Calculated properties

Fe-Co-Pd-Pt compound FeCoPd2Pt2 (Amm2) | r2SCAN | volume 14 Å^3/atom